DFT results

Within LDA, Ca/Zr co-substituted wurtzite AlN with cation-site fractions of 4.17% Ca and 4.17% Zr (cell relaxed to zero stress, single Al44Ca2Zr2N48 SQS, all units switched together via the layered hexagonal phase) (remark: not checked against measurements) is found to have a switching barrier of 165.9 meV per formula unit, an energy of the reversed state relative to the start, with the dopants left in place of 6.6 meV per formula unit and a spontaneous polarization (half the charge switched along c) of 129.0 μC/cm².
The reaction Si-H* + AlMe3 → Si-AlMe2* + CH4 (ligand exchange on a hydrogen-ended surface) on Si(100)-(2×1), with one H on each dimer atom (1.18 nm² cell) was studied in rev-vdW-DF2//r2SCAN+rVV10 (remark: not checked against measurements), where its adsorption energy before reaction (negative if bound) equals -0.47 eV, its reaction energy (from the separated reactants to the separated products) equals -0.73 eV, its reaction energy (from the separated reactants to the adsorbed products, before desorption) equals -0.89 eV and its desorption energy of the gaseous product equals 0.16 eV.
Cr on Zn's site in ZnInGaO4 in R3m (ordered model, charge +2, 2 unpaired electrons) was studied in r²SCAN, where its on-site force constant of Cr (softest direction) equals 20.1 eV/Å², its on-site force constant of Cr (intermediate direction) equals 34.3 eV/Å² and its on-site force constant of Cr (stiffest direction) equals 34.3 eV/Å².
The reaction GeH3* → GeH2* + H* (decomposition of an adsorbed fragment; the group's H moves to a surface Si atom that is three or more bonds from its site, and its Ge atom bonds to a surface Ge atom that is two bonds from its site) at the two atoms of one dimer (Si-GeH3 and Si-H) on otherwise clean Si(001)-2×1, with one Ge atom in the nearest like top site that isn't bonded to the site (2.36 nm² cell) was studied in r2SCAN+rVV10 (remark: a bare dimer is flat rather than buckled in some state), where its zero-point correction to the reaction energy equals 0.01 eV.